Simulation summary

Crystal	Space group	System	Theory	Result
(11-20) ordered CdSe0.5Te0.5 surface	P3m1	6.8 Å thick film	DFT (PBE)	surface energy 0.20 J/m²
InAlSb2	R3m	(11-20) surface, 4.5 Å film	DFT-LDA	ionization potential 5.16 eV
magnesium aluminate spinel	-	v_Mg^{×}, 28 atoms per supercell, pure elements as reference	MACE-MPA-0 (machine-learned potential)	formation energy 8.74 eV
(010) As4Sr3 surface	Fdd2	8.9 Å thick film	DFT (PBEsol)	ionization potential 3.32 eV